{"compound": "W3Mo2Si10", "space_group": "C2/m", "method": "DFT-PBEsol", "DOS within ~0.4 eV of E_F [states/eV per atom]": 0.125}
{"compound": "Ga2AsSb", "system": "slab cut parallel to the (11-20) plane, ~8 Å thick ({110} of the parent cubic lattice)", "method": "DFT (r2SCAN)", "computed direct gap E_g,dir [eV]": 1.230}
{"compound": "boron nitride (BN)", "space_group": "P-6m2", "system": "2D sheet, 4 monolayers", "method": "vdW-DF-cx", "remark": "doubtful", "valence band maximum below the vacuum level [eV]": 6.08}
{"compound": "Ca2SeTe(11-20) surface", "space_group": "R3m", "system": "4.7 Å thick film", "method": "DFT-PBEsol", "surface energy γ [J/m²]": 0.39}
{"compound": "Ir2Ni", "system": "slab cut parallel to the (0001) plane, roughly 13 Å in thickness, a {111} face of the cubic parent, outermost iridium substituted with rhodium", "method": "RPBE", "net magnetization [μB per atom]": 0.39}
{"compound": "Al4AsSb3(010) surface", "space_group": "Cm", "system": "8.6 Å thick film", "method": "DFT-PBEsol", "electron affinity χ [eV]": 4.27}
{"compound": "Ga3Al2P4As", "space_group": "R3m", "method": "SevenNet-l3i5 (machine-learned potential)", "modulus of rigidity (Hill average) [GPa]": 38.40, "VRH-averaged elastic modulus E [GPa]": 98.41, "C11 [GPa]": 135.1, "C12 [GPa]": 51.11, "C13 [GPa]": 39.38, "C33 [GPa]": 145.0}
{"compound": "TaSnS2Se2", "space_group": "Pm", "system": "sheet, 2 layers", "method": "PBE+D3(BJ)", "DOS within ~0.2 eV of E_F [states/eV per atom]": 0.408}